| compound | functional | mobility with 10¹⁹ electrons per cm³ at 600 K by AMSET [cm²/(V s)] |
|---|---|---|
| chalcopyrite lithium indium telluride | AMSET without the carriers' screening of phonons (r2SCAN's bands fitted to HSE06's, with spin-orbit coupling) | 27 |